First-principles data

| Formula | Symmetry | Case | Functional | γ_surf [J m⁻²] |
|---|---|---|---|---|
| LiAlO2 | P41212 | (100) surface | r²SCAN | 1.5 |